Calculated properties

With r2SCAN, we obtain for an O atom (bonded to 2 Ga and 1 Zn; 2.84 Å from the defect) at an O vacancy holding one H (charge -1; as H on metal; the missing O was bonded to 2 In and 1 Ga; nearest metals Ga at 1.9 Å, In at 2.0 Å, In at 3.1 Å, Zn at 3.1 Å and In at 3.8 Å) in a-InGaZnO₄ at a low density of 4.75 g/cm³ (remark: such values missed their lab check; a learned potential made the glass; it may ionize in a larger cell; metals trap two of the electrons, and in HSE06 such forms are almost never as stable as charge +1) an oxygen-17 quadrupolar coupling C_Q of 5.12 MHz and an EFG tensor asymmetry of 0.53.